Computed values

Q: What does RPBE ΔSCF on r²SCAN+rVV10 geometries give for a surface Pd atom (bonded to 9 Pd, and to O of the adsorbate; 0.1 Å above the adsorbate-free surface's top heavy atom) beside intact adsorbed MeOH on clean Pd(111) surface (0.95 nm⁻² coverage)?
A: The Pd 3d5/2 core-level binding energy relative to EF (calibrated against one experimental peak) is 334.94 eV and the XPS chemical shift of Pd 3d5/2 from the substrate component is -0.14 eV.